transition-state theory on r²SCAN+rVV10 predicts that the reaction C2H4(g) → C2H4* (addition to dangling bonds; one C atom bonds to each site) at the two atoms of one dimer (bare Si and bare Si) on (2×1)-reconstructed Si(001) slab with the remaining surface sites capped by Cl atoms (periodic cell with a 2.36 nm² cross section) (remark: this method missed its lab check on barriers) has a log10 of the rate constant of crossing the barrier in s⁻¹ (from the adsorbed state, 400 °C) of 12.1, a log10 of the rate constant of crossing the barrier in s⁻¹ (from the adsorbed state, 600 °C) of 12.1, a log10 of the rate constant of crossing the barrier in s⁻¹ (from the adsorbed state, 800 °C) of 12.2 and a log10 of the rate constant of crossing the barrier in s⁻¹ (from the adsorbed state, 1000 °C) of 12.2.
transition-state theory on rev-vdW-DF2//r²SCAN+rVV10 predicts that the etch step (*O)3Si(OH) + HF(g) + HF(g) → (*O)3SiF + HF(g) + H2O(g) (HF replacing OH, with a second HF as the proton's relay) on α-quartz SiO2(10-10) with 7.6 vicinal silanols per nm² (1.31 nm² cell) (remark: r2SCAN+rVV10 missed its lab check on barriers; the products lie above the transition state) has a log10 of the rate constant of crossing the barrier in s⁻¹ (from the adsorbed state, 25 °C) of -6.0, a log10 of the rate constant of crossing the barrier in s⁻¹ (from the adsorbed state, 250 °C) of 1.7 and a log10 of the rate constant of crossing the barrier in s⁻¹ (from the adsorbed state, 600 °C) of 5.8.